According to DFT (PBEsol), GaB₂N₂P (I-4m2) (+2.4% biaxial strain parallel to (001)) has a longitudinal sound speed in the polycrystalline material of 9.618 km/s, a v_t (polycrystal) of 5.989 km/s and a Θ_D (elastic) of 916.6 K.